DFT results

Q: What does r²SCAN give for a Ga atom (bonded to 4 O; 3.42 Å from the defect) at an O vacancy (charge +2; the missing O was bonded to 3 In and 1 Ga; nearest metals In at 2.2 Å, Ga at 2.4 Å, In at 2.4 Å, In at 2.6 Å and Ga at 3.4 Å) in amorphous InGaZnO4 (remark: not checked against measurements; a learned potential made the glass; without the cell's charged background, about 0.2 eV higher per unit of positive charge; with the core hole its sign may differ)?
A: The Ga 1s BE shift (initial state only) vs. mean Ga BE of the defect-free film is -0.18 eV and the initial-state chemical shift of the Ga 1s XPS binding energy from the same atom's defect-free value is -0.27 eV.

Q: What does r²SCAN give for a Ga atom (bonded to 4 O; 3.28 Å from the defect) at interstitial H (charge +1; as a hydroxyl; nearest metals Ga at 2.4 Å, Ga at 2.5 Å, Ga at 2.8 Å, Ga at 3.3 Å and Ga at 3.3 Å) in amorphous Ga2O3 (remark: not checked against measurements; a learned potential made the glass; includes a lasting rearrangement of the glass; without the cell's charged background, about 0.2 eV higher per unit of positive charge; with the core hole its sign may differ)?
A: The Ga 1s BE shift (initial state only) vs. mean Ga BE of the defect-free film is 0.36 eV and the initial-state chemical shift of the Ga 1s XPS binding energy from the same atom's defect-free value is 0.17 eV.